BaCaC4N4S4 (C2)
functional: DFT-HSE06
average of the 8 shortest interatomic distances from the Ba site: 3.076 angstrom